First-principles data

Ir(111)-(2×2)-O (θ = 1/4, fcc sites), surface O atom (bonded to Ir, and to Ti of the adsorbate; 0.8 Å above the adsorbate-free surface's top heavy atom) beside reacted TiI4 (split into I3Ti (on Ir and O) and I (on Ir)), adsorbed at a surface density of 0.98 × 10¹⁴ per cm²
functional: r2SCAN+rVV10
remark: other products may be lower
bond length O-Ir: 2.08 Å
bond length O-Ti (to the adsorbate): 1.71 Å